Calculated properties

Q: What does r2SCAN give for CaNiRuB2 (C2/c)?
A: The crystallographic density Dx is 5.49 g/cm^3, the ΔE vs. competing phases is 24 meV atom⁻¹, the E_coh per atom is 5.52 eV/atom and the N(EF) is 0.25 per eV per atom.

Task: estimate the r2SCAN result for hexagonal Zn2Co3O8 (P6_3mc, hexagonal).
Answer: calculated band gap 0.5 eV

Q: What does HSE06 give for LaBO3 (Pnma)?
A: The BTE-calculated a-axis lattice thermal conductivity κL at T = 300 K at the HSE06 level is 3.22 W/m-K, the bb component of the lattice thermal conductivity tensor at 300 K (BTE with HSE06 force constants) is 3.14 W/m-K, the c-axis lattice thermal conductivity at 300 K from the Boltzmann transport equation with HSE06 is 3.14 W/m-K, the Λ at κ_cum/κL = 0.5 (HSE06 phonon BTE, 300 K) is 15.0 nm, the Tr(κL)/3 of the isotope-pure crystal at 300 K from the phonon Boltzmann equation with HSE06 is 3.49 W/m-K and the fraction of the scattering of heat-carrying phonons arising from four-phonon (4ph) processes in an HSE06 Boltzmann transport calculation at 300 K is 8.1 %.

Task: estimate the TASK result for orthorhombic Rb2Ag2SnTe4 (Ibam, orthorhombic).
Answer: calculated TASK band gap indirectness (E_dir − Eg) 0.00 eV

Task: estimate the r2SCAN+rVV10 result for YInO3 (Pnma).
Answer: crystallographic density Dx 6.53 g/cm^3, ΔE vs. competing phases 32 meV atom⁻¹ and E_coh per atom 5.99 eV/atom

Q: What does r2SCAN+rVV10 give for Sn2Ge2O7 (P-1)?
A: The bulk modulus B0 is 86 GPa.

Q: What does r2SCAN+U with independent particles and HSE06's gap, where absorption reaches 1 per μm give for GaCrTeO6 (P42nm) (gap: HSE06, wavelength: 589, thickness: 500) (remark: by direct transitions alone, 0.70 eV above the indirect gap)?
A: The photon energy at α = 1 × 10⁴ cm⁻¹ is 4.27 eV.

Task: estimate the AMSET without the carriers' screening of phonons (r2SCAN's bands fitted to HSE06's, with spin-orbit coupling) result for rhombohedral Sc3InS6 (R3, rhombohedral).
Answer: p-type carrier mobility at 900 K computed with AMSET 3 cm2/V·s, AMSET-calculated p-type power factor maximized over carrier concentration at 900 K 6.4 μW/(cm K²), p-type Seebeck coefficient S (10¹⁹ cm⁻³, 900 K, AMSET) 498 μV/K, peak p-type ZT at 900 K with an assumed lattice thermal conductivity 0.43, AMSET hole mobility along the second-best axis at 900 K 2 cm2/V·s and polar optical phonon scattering rate of holes in the pure crystal at 900 K 426.0 per ps